First-principles data

film of SiO2 on (110) Si0.75Ge0.25 fully strained to Si, added F atom (bonded to 1 Si at 1.59 Å; 2.1 Å into the amorphous SiO2 from the interface) at a Si dangling bond (backed by two O and one Si) with added F (charge 0; 1.7 Å into the amorphous SiO2 from the interface) in a stack / HSE06 hybrid DFT (remark: one small model of the interface) / IAO atomic charge of fluorine in the electronic ground state: -0.54 e
monoclinic HfO2(001)/amorphous SiO2 stack, added F atom (bonded to 1 Si at 1.57 Å; 1.5 Å into the amorphous SiO2 from the interface) at an O vacancy with added 2 F (charge 0; 0.1 Å into the amorphous SiO2 from the interface) in a stack / HSE06 hybrid DFT (remark: one small model of the interface; atoms move off their sites) / IAO atomic charge of fluorine in the electronic ground state: -0.53 e